[harmonic phonons (r2SCAN, with PBEsol+U's Born charges)] monoclinic Cu2O(SO4) (No. 12): highest phonon at Γ without the LO shift by r2SCAN = 1184 cm⁻¹, lowest optical phonon at Γ (negative if imaginary) by r2SCAN = 82 cm⁻¹, top of the phonon spectrum by r2SCAN = 1257 cm⁻¹, lowest phonon among the waves that double the cell (negative if imaginary) by r2SCAN = -8 cm⁻¹